Simulation summary

[transition-state theory on rev-vdW-DF2//r2SCAN+rVV10] Si(111), with one H on each top Si atom, etch step H2O2(g) → H2O (near the surface, with no covalent bond to it) + O (on a further Si and a further H), with the surface's Si-H parted (the first reaction of H2O2 near the Si-Si back bond of (*Si)Si(OH)3; once the site has reacted with 2 H2O), 1.15 nm² cell (remark: r2SCAN+rVV10 missed its lab check on barriers; another bond may react more easily): log10 of the rate of passage through the TS in s⁻¹ per free site from the gas-phase reactant at 1 Torr and 25 °C = 2.1, log10 of the rate of passage through the TS in s⁻¹ per free site from the gas-phase reactant at 1 Torr and 250 °C = 1.6, log10 of the rate of passage through the TS in s⁻¹ per free site from the gas-phase reactant at 1 Torr and 600 °C = 1.5, log10(k/s⁻¹) for barrier crossing from the adsorbed state at 25 °C = 4.5, log10(k/s⁻¹) for barrier crossing from the adsorbed state at 250 °C = 7.7, log10(k/s⁻¹) for barrier crossing from the adsorbed state at 600 °C = 9.5